First-principles data

GW (G0W0@HSE06) gives SbN9 (R-3) (at 1 GPa) a calculated Eg (direct) of 5.070 eV and a median energy of optical excitations of 8.168 eV.